Simulation summary

optPBE-vdW run on Ge2Si5C5 (P3m1), neutral Ge vacancy (3-fold site), 48-atom cell finished: density of states within about 0.4 eV of the Fermi energy = 0.192 states/eV per atom
r²SCAN run on Li3Au8 (C2/m, #12) finished: density of states within about 0.4 eV of the Fermi energy = 0.245 states/eV per atom
DFT-LDA run on HfPtPd2 (P4/mmm) finished: density of states within about 0.4 eV of the Fermi energy = 0.354 states/eV per atom
r2SCAN-L run on Si3C (P-3m1, #164), neutral C on the Si site (next to 3 C), 32-atom cell finished: density of states within about 0.4 eV of the Fermi energy = 0.158 states/eV per atom
r²SCAN run on BaCuSn (P-6m2), neutral Ba vacancy, 24-atom cell finished: density of states within about 0.4 eV of the Fermi energy = 0.742 states/eV per atom
WC run on TaCoAl5 (P4/mmm, #123), neutral Ta vacancy, 28-atom cell finished: density of states within about 0.4 eV of the Fermi energy = 0.400 states/eV per atom
GGA-PBEsol run on (110) NiBi2 surface (Pa-3, #205), 9.2 Å film finished: density of states within about 0.4 eV of the Fermi energy = 0.586 states/eV per atom
r²SCAN run on Ti3AlC (Pm-3m), O substituting for C, 1 in 8 finished: density of states within about 0.4 eV of the Fermi energy = 0.738 states/eV per atom
GGA-PBEsol run on Nb4ZnC2P (P-6m2), Ga substituting for Zn, 1 in 4 finished: density of states within about 0.4 eV of the Fermi energy = 0.351 states/eV per atom
GGA-PBEsol run on Pd9CuBi2 (P4/mmm, #123), neutral Bi vacancy, 24-atom cell finished: density of states within about 0.4 eV of the Fermi energy = 0.884 states/eV per atom
HSE12s run on ZrNb3C3 (R3m, #160) finished: density of states within about 0.4 eV of the Fermi energy = 0.461 states/eV per atom
r2SCAN+rVV10 run on Ba3YHf2O9 (P-3m1), neutral Ba vacancy (site 2 of 2), 30-atom cell finished: density of states within about 0.4 eV of the Fermi energy = 0.856 states/eV per atom
r²SCAN run on SrNi2Ge (P63/mmc, #194), neutral Ni vacancy, 32-atom cell finished: density of states within about 0.4 eV of the Fermi energy = 0.572 states/eV per atom
optB88-vdW run on MgIn2P2 (P63/mmc, #194) finished: density of states within about 0.4 eV of the Fermi energy = 0.094 states/eV per atom
LAK run on BaMg2AgGe (I4mm, #107) finished: density of states within about 0.4 eV of the Fermi energy = 0.417 states/eV per atom
r²SCAN run on MnWN2 (P63/mmc, #194) finished: density of states within about 0.4 eV of the Fermi energy = 0.419 states/eV per atom, spin polarisation of the electronic states near the Fermi level = -5.72 %, maximum local spin moment = 2.984 Bohr magnetons
r2SCAN+rVV10 run on W3ReS4Se4 (Pmm2, #25), neutral Se on the W site (site 1 of 3), 24-atom cell finished: density of states within about 0.4 eV of the Fermi energy = 0.375 states/eV per atom, spin polarisation of the electronic states near the Fermi level = 3.52 %, cell spin magnetic moment = 0.556 Bohr magnetons, maximum local spin moment = 0.263 Bohr magnetons
r²SCAN run on W (wolfram) (Im-3m, #229), Li substitutional, 1 in 32 finished: density of states within about 0.4 eV of the Fermi energy = 0.399 states/eV per atom
HSE run on A15 Ta3Au (Pm-3n, #223), substitutional Cr impurity at the Au site, 1 in 8 finished: density of states within about 0.4 eV of the Fermi energy = 0.788 states/eV per atom
r²SCAN run on TaWN (P31m, #157) finished: density of states within about 0.4 eV of the Fermi energy = 0.436 states/eV per atom
N12 run on Ba8Mg2InSn (I4/mmm, #139) finished: density of states within about 0.4 eV of the Fermi energy = 1.030 states/eV per atom, mixing energy relative to Ba4MgIn and Ba4MgSn in the P4/mmm structure = -2.718 meV/atom
r²SCAN run on La2MnPd3Sb4 (C222) (remark: not the ground state) finished: density of states within about 0.4 eV of the Fermi energy = 0.382 states/eV per atom, spin polarisation of the electronic states near the Fermi level = -6.67 %, maximum local spin moment = 4.188 Bohr magnetons
GGA-PBEsol run on Y2Co4GaGe3 (P-4m2) finished: density of states within about 0.4 eV of the Fermi energy = 0.779 states/eV per atom
GGA-PBEsol run on MgBi2 (C2/m) finished: density of states within about 0.4 eV of the Fermi energy = 0.476 states/eV per atom
r²SCAN run on MoCo2Ni (I4/mmm, #139), neutral Ni vacancy, 32-atom cell finished: density of states within about 0.4 eV of the Fermi energy = 1.097 states/eV per atom
BEEF-vdW run on ZrTaW14 (Cmmm) finished: density of states within about 0.4 eV of the Fermi energy = 0.417 states/eV per atom
HSE run on MgNi5As2 (C2/m) finished: density of states within about 0.4 eV of the Fermi energy = 0.392 states/eV per atom
DFT-LDA run on TaIrNiZn (I-4m2, #119) finished: density of states within about 0.4 eV of the Fermi energy = 0.559 states/eV per atom
r²SCAN run on Hf3ZrPd2 (P4mm, #99), neutral Zr on the Hf site (next to 5 Hf, 4 Pd and 4 Zr), 24-atom cell finished: density of states within about 0.4 eV of the Fermi energy = 0.639 states/eV per atom
r2SCAN-L run on Sc3Au2Al2Zn2 (Cm, #8) finished: density of states within about 0.4 eV of the Fermi energy = 0.601 states/eV per atom
GGA-PBEsol run on Cr2RhN (P-6m2, #187) finished: density of states within about 0.4 eV of the Fermi energy = 0.860 states/eV per atom
DFT-LDA run on Nb2BAs (P63/mmc, #194) finished: density of states within about 0.4 eV of the Fermi energy = 0.308 states/eV per atom